Rh5Zr2Ge in Pbam by DFT (r2SCAN) -> plasma frequency 2.66 eV, root mean square (RMS) electron velocity on the Fermi surface 2.98 ×10⁵ m/s, product of resistivity and mean free path 22.0 ×10⁻¹⁶ Ω m², smallest intraband plasma frequency 2.07 eV, max. plasma freq. 3.15 eV, ρλ product along the best axis 15.3 ×10⁻¹⁶ Ω m²
ScLa3Ge2 in Immm by DFT (r2SCAN) -> magnetization M 0.36 μ_B/atom
RbAsF4 in P21 by r2SCAN shifted to the HSE06 gap -> n(0) 1.50, ε_∞ 2.26, 589 nm refractive index 1.52, static electronic birefringence 0.070, birefringence Δn at 589 nm 0.073, Abbe no. 51
SnPd4SrP2 in P4/mmm by DFT (r2SCAN) -> worst-axis ρ_0λ 19.9 ×10⁻¹⁶ Ω m²
Sn3Rh6SrSi in P-6m2 by DFT (r2SCAN) -> imaginary part of the interband dielectric function at 0.5 eV 56, imaginary part of the interband dielectric function at 0.75 eV 45, imaginary part of the interband dielectric function at 1 eV 35, imaginary part of the interband dielectric function at 1.25 eV 27, imaginary part of the interband dielectric function at 1.5 eV 25, imaginary part of the interband dielectric function at 2 eV 20
CoZnCa3O6 in C2/c by r2SCAN+U -> bulk elastic modulus 139 GPa
BiLa6Se5 in C2/m by r2SCAN+rVV10 -> single-crystal elastic constant C46 27.9 GPa
Ba3Ga2Sn2 in Immm by DFT (r2SCAN) -> imaginary part of the interband dielectric function at 3 eV 11, imaginary part of the interband dielectric function at 5 eV 5.5
MgNi4In in F-43m by DFT (r2SCAN) -> plasma frequency 4.50 eV, root mean square (RMS) electron velocity on the Fermi surface 3.50 ×10⁵ m/s, product of resistivity and mean free path 8.91 ×10⁻¹⁶ Ω m²
CdCoIO6 in P312 by DFT (r2SCAN) -> calculated lowest direct energy gap with spin–orbit effects 1.80 eV
CsB5O8 in Pnma by hybrid DFT (HSE06) -> calculated bandgap energy 7.90 eV
ordered CdSn0.5Ge0.5As2 in I-4 by hybrid DFT (HSE06) -> calculated minimum direct energy gap 0.41 eV, calculated band gap with SOC 0.33 eV, calculated lowest direct energy gap with spin–orbit effects 0.33 eV
Cd3CaCs4F12 in Im-3m by DFT (r2SCAN) -> distance between the nearest cadmium and fluorine atoms 2.23 angstrom, distance between the nearest calcium and fluorine atoms 2.25 angstrom, distance between the nearest cesium and fluorine atoms 3.17 angstrom
NiCu2O4 in I41/a by r2SCAN+U -> ratio of bulk to shear moduli (K/G) 2.39, longitudinal wave velocity 6.12 km/s, transverse sound velocity 3.17 km/s, average speed of sound 3.55 km/s, θ_Debye 497 K, minimum phonon thermal conductivity 1.5 W/mK
ZrMg14Sc in P4/mmm by DFT (r2SCAN) -> λ at the reflectance dip 490 nm, reflectivity at the dip 67 %
quadruple perovskite Mn4Cu3LaO12 by hybrid DFT (HSE06) -> calculated single-spin-channel band gap 3.23 eV
PtNi3 in C2/m by DFT (r2SCAN) -> magnetization M 0.66 μ_B/atom [measured: Ni0.75Pt0.25 (alloy): saturation moment per atom = 0.44 μB]
Al2AgIr2CrTi2 in P-4m2 by DFT (r2SCAN) -> n(Ti 3d) per atom summed over filled states 2.9, E_F-referenced center of mass of the occupied Ti 3d partial DOS -2.58 eV, n(Cr 3d) per atom summed over filled states 5.2, E_F-referenced center of mass of the occupied Cr 3d partial DOS -2.19 eV, n(Ir 5d) per atom summed over filled states 8.1, E_F-referenced center of mass of the occupied Ir 5d partial DOS -3.59 eV
WFeLi4Te2O12 in P1 by r2SCAN+U -> ΔH_f -1.81 eV per atom
YAg2SbSe4 in P2/m by DFT (r2SCAN) -> n(Se 4p) per atom summed over filled states 4.7, mean energy of the filled selenium 4p states measured from the valence band edge -3.27 eV
Sn8Sr in I4/mmm by DFT (r2SCAN) -> imaginary part of the interband dielectric function at 3 eV 12, imaginary part of the interband dielectric function at 5 eV 2.6
PuNp4S10 in I4/m by DFT (r2SCAN) -> n(Np 6d) per atom summed over filled states 2.2, n(Np 5f) per atom summed over filled states 4.0, mean energy of the filled neptunium 5f states measured from the valence band edge -0.84 eV, n(Pu 6d) per atom summed over filled states 2.2, n(Pu 5f) per atom summed over filled states 5.1, mean energy of the filled plutonium 5f states measured from the valence band edge -1.40 eV
Ag7Se in Fm-3m by DFT (r2SCAN) -> perceptual lightness L* 87, CIELAB a* 5, CIE 1976 b* coordinate 9, C*_ab 10
MgS (magnesium sulfide) in P63mc by DFT (r2SCAN) -> shear modulus G 21.2 GPa, modulus of elasticity 56.8 GPa, negative ratio of transverse to axial strain 0.34, density 2.06 g/cm³, bulk modulus of elasticity 59.8 GPa, universal anisotropy 0.12 [measured: MgS (Fm-3m): density = 2.66 g/cm³ (calculated from X-ray cell), bulk modulus = 78.9 GPa]